Calculated properties

r²SCAN gives orthorhombic PbZr$_{3}$C in Cmcm (biaxially strained by +0.8% in the (010) plane) a volume of 19.6 A^3/atom.
LDA predicts that orthorhombic TaSr$_{2}$NO$_{3}$ in Immm (8 GPa) has a calculated energy band gap of 0.45 eV.